DFT results

WO$_{3}$ [P6], temperature: 300 / r2SCAN+U / κ$_{L}$ along c at 300 K (r2SCAN+U, phonon BTE) 9.41 W/(m K)
Li8Cu3HgGe4 [P-43m] / r2SCAN+rVV10, for the best-conducting or the mean polarisation / energy of the first plasmon for the polarisation of highest conductivity or averaged over polarisations 2.07 eV
AgCuZnAlSe$_{4}$ [I$\bar{4}$] / r2SCAN+rVV10 / crystal density 5.31 g/cc / decomposition energy (negative if stable) 47 meV/atom / crystal binding energy relative to isolated atoms 3.51 eV/atom / electronic density of states at the Fermi level N(E$_{F}$) 0.65 per eV per atom
C14 WBe2 [P63/mmc] / DFT (r2SCAN) / electrical resistivity at 300 K 33.9 μΩ-cm